With optB88-vdW//rev-vdW-DF2, we obtain for the elementary step *N2H4 → 2 *NH2 on Mo(321) in the presence of 9.0 preadsorbed CO species per nm² (slab cell with a surface area of 1.11 nm²) (remark: the same calculation in rev-vdW-DF2 missed its lab check on clean surfaces' barriers; the layer has a lower arrangement that the search missed; counts from the reactant's rearranged layer; the search may have missed a lower arrangement of the layer) an E_TS(covered) − E_TS(clean), both relative to the gas phase of -0.24 eV.
With optB88-vdW//rev-vdW-DF2, we obtain for the surface step CH3OH* → CH3* + OH* on Ir (111) precovered by 1.9 (Cp) per nm² (slab cell with a surface area of 1.61 nm²) (remark: the same calculation in rev-vdW-DF2 missed its lab check on clean surfaces' barriers; the layer has a lower arrangement that the search missed; it binds differently on the clean surface; the clean surface's cell may differ in width) an E_TS(covered) − E_TS(clean), both relative to the gas phase of -0.17 eV.
With optB88-vdW//rev-vdW-DF2, we obtain for the reaction CH3OH* → CH2OH* + H* on Rh(111) precovered with 1.9 (Cp) per nm² (1.57 nm² cell) (remark: the same calculation in rev-vdW-DF2 missed its lab check on clean surfaces' barriers; it binds differently on the clean surface; the clean surface's cell may differ in width) an E_TS(covered) − E_TS(clean), both relative to the gas phase of 0.06 eV.
With rev-vdW-DF2, we obtain for the reaction Pt(CH3)3(Cp)* → Pt(CH2)(CH3)2(Cp)* + H* on Si-terminated PtSi(011) (axes b < a < c) precovered with 3.8 CH3 per nm² (slab cell with a surface area of 1.58 nm²) (remark: this method missed its lab check on clean surfaces' barriers; it binds differently on the clean surface) an E_TS(covered) − E_TS(clean), both relative to the gas phase of 0.22 eV.
Calculations on the elementary step HCOOH* ⟶ COOH* + H* on a Ru(0001) surface precovered with hexafluoroacetylacetonate at 1.3 nm⁻² (1.59 nm² cell, hfac: hexafluoroacetylacetonate) with r2SCAN+rVV10//rev-vdW-DF2 (remark: the same calculation in rev-vdW-DF2 missed its lab check on clean surfaces' barriers; the clean surface's cell may differ in width) yield an E_TS(covered) − E_TS(clean), both relative to the gas phase of -0.13 eV.
Calculations on the elementary step SiHCl3* → SiHCl2* + Cl* on the Si-terminated (110) surface of Mo3Si at a preadsorbed Si coverage of 8.9 nm⁻² (slab cell with a surface area of 1.35 nm²) with optB88-vdW//rev-vdW-DF2 (remark: the same calculation in rev-vdW-DF2 missed its lab check on clean surfaces' barriers; it binds differently on the clean surface; the clean surface's value is doubtful) yield an E_TS(covered) − E_TS(clean), both relative to the gas phase of 0.69 eV.
Calculations on the reaction NiCp2* → Ni(Cp)* + (Cp)* on Ni/Si-terminated NiSi(111) precovered with 5.2 CH3 per nm² (slab cell with a surface area of 1.54 nm²) with rev-vdW-DF2 (remark: this method missed its lab check on clean surfaces' barriers; a lower path, on which other bonds change too, may exist; DFT didn't follow the whole path; the saddle is mainly another motion than the bond's breaking; the clean surface's value is doubtful) yield an E_TS(covered) − E_TS(clean), both relative to the gas phase of 1.80 eV.
With RPBE//rev-vdW-DF2, we obtain for the reaction Al(CH3)2Cl* → Al(CH3)Cl* + CH3* on Al/Ni-terminated NiAl(110) precovered with 3.0 Me-amd per nm² (1.64 nm² cell, Me-amd: N,N'-dimethylacetamidinate) (remark: it binds differently on the clean surface; the clean surface's cell may differ in width) an E_TS(covered) − E_TS(clean), both relative to the gas phase of 3.08 eV.